Computed values

Crystal & Space group & System & Theory & Remark & Energy of formation [eV/atom] & observed \\
\hline
Ag2 Ga2 Se3 Te1 & P3m1 & - & r2SCAN+D3(BJ) & - & -0.1 & - \\
Cd2 O6 Si1 Ti1 & Fm$\bar{3}$m & - & r2SCAN meta-GGA & doubtful: it includes the strain energy of another functional's geometry & -2.3 & - \\
Al1 Mn1 & Pm$\bar{3}$m & - & DFT (PBEsol) & not the ground state & -0.1 & Al1 Mn1 (phase not stated): formation enthalpy = -43.4 kJ/mol \\
O6 Pb1 Ru2 Sn1 & R3 & - & DFT (PBE) & doubtful: it relaxed to a cell whose proportions differ from the given one's by over 8% & -1.0 & - \\
CuAu-I ordered InGaAs2 & P-4m2 & - & DFT (PBEsol) & - & -0.2 & - \\
B2 Co1 Pt1 & I$\bar{4}$m2 & - & PET-OMat-S (machine-learned potential) & - & -0.1 & - \\
La2 O10 Ti3 Zn1 & I$\bar{4}$m2 & - & DFT (PBE) & - & -3.0 & - \\
C1 Pb9 & I$\bar{4}$ & - & LAK & doubtful: it includes the strain energy of another functional's geometry & 0.4 & - \\
Pd1 Pt1 Si1 V1 & Pmc2$_1$ & - & DFT (PBEsol) & - & -0.4 & - \\
GaAl2BN4 & P1 & - & DFT (PBEsol) & doubtful: it includes the strain energy of another functional's geometry & -1.0 & - \\
Ge4 Pd1 Pt3 & Pm & - & RPBE & doubtful: it includes the strain energy of another functional's geometry & -0.4 & - \\
Ge1 O6 Ti2 & C2 & - & r2SCAN meta-GGA & - & -2.7 & - \\
RuWC2 & P3m1 & - & DFT (PBE) & - & 0.5 & - \\
HfZr2VN4 & Pmm2 & spins ferromagnetic & r2SCAN meta-GGA & doubtful: it includes the strain energy of another functional's geometry & -1.8 & - \\
RhPt2Ni & P3m1 & - & PET-OMat-S (machine-learned potential) & - & 0.0 & - \\
Ge1 Pd2 Pt4 Si2 & Immm & - & r2SCAN meta-GGA & - & -0.6 & - \\
Zr2TiSiO8 & Cmm2 & - & DFT (PBE) & - & -3.0 & - \\
Cd5 S1 Se2 Te2 & R3m & - & DFT (PBEsol) & - & -0.5 & - \\
Al3PSb2 & Imm2 & - & DFT-LDA & - & -0.3 & - \\
N3 Nb2 Ta1 & Cmmm & - & DFT (PBE) & doubtful: it includes the strain energy of another functional's geometry & -0.9 & - \\
ordered AlSe$_{0.5}$S$_{0.5}$ & P$\bar{6}$m2 & - & PBE+D3(BJ) & - & -0.8 & - \\
Bi2 Hg3 & P$\bar{3}$m1 & - & DFT (PBEsol) & - & 0.1 & - \\
carbon dioxide & Pna2$_1$ & - & DFT (PBE) & - & -0.9 & - \\
Al4 Pt3 & C2/m & - & revPBE & doubtful: it includes the strain energy of another functional's geometry & -0.7 & - \\